DFT results

Compound  Case  Method  Remark  Energy referenced to the polar Pca21 structure [meV per formula unit]
tetragonal ZrO2:Y,V (P42/nmc, 6.25% Y and 6.25% V relative to all cations)  cell and ions relaxed to zero stress, single Zr28Y2V2O64 SQS cell  DFT-LDA  the same calculation in r2SCAN+rVV10 missed its lab check  -46.6
Si,Sn co-doped antipolar orthorhombic Pbca ZrO2 with 3.12% Si and 3.12% Sn on the cation sites  cell and ions relaxed to zero stress, single Zr30SiSnO64 SQS cell  r2SCAN meta-GGA  not checked against measurements  9.0
antipolar orthorhombic Hf0.5Zr0.5O2 (Pbca) with 1.56% C substitution on the anion sublattice and 1.56% compensating vacancies on the O sublattice  cell and ions relaxed to zero stress, single Hf16Zr16CO62 SQS cell  DFT-LDA  not checked against measurements  -12.1
non-polar orthorhombic (Pbcn) HfO2 with Al on 3.12% of the cation sites and H on 1.56% of the anion sites  stress-free, one quasi-random Hf31AlO63H cell  DFT-LDA  not checked against measurements  117.0
tetragonal Hf0.5Zr0.5O2:Se (P42/nmc), 6.25% anion-site substitution  cell and ions relaxed to zero stress, single Hf16Zr16O60Se4 SQS cell  r2SCAN meta-GGA  the same calculation in r2SCAN+rVV10 missed its lab check; the tetragonal cell is distorted, and is tetragonal only on average  27.5
Hf0.5Zr0.5O2 with the monoclinic P21/c structure and dual cation substitution by Al (3.12%) and P (3.12%)  cell and ions relaxed to zero stress, single Hf15Zr15AlPO64 SQS cell  r2SCAN+rVV10  not checked against measurements  -47.3
Ba,W co-doped antipolar orthorhombic Pbca HfO2 with 3.12% Ba and 3.12% W on the cation sites  cell and ions relaxed to zero stress, single Hf30BaWO64 SQS cell  HSE06 on r2SCAN+rVV10 geometries  not checked against measurements  -13.8
Hf0.5Zr0.5O2 with the monoclinic P21/c structure and dual cation substitution by Y (9.38%) and V (9.38%)  cell and ions relaxed to zero stress, single Hf13Zr13Y3V3O64 SQS cell  HSE06 on r2SCAN+rVV10 geometries  not checked against measurements; the polar phase is strongly distorted  -27.6